Formula	Method	Work of separation per unit area [J/m2]	Closest atomic contact across the interface [angstrom]	Φ(TaIr$_{3}$) − Φ(PtSn$_{2}$) [eV]
Pm-3m TaIr3(111) on Fm-3m PtSn2(111)	r2SCAN+rVV10	2.42	2.63	1.20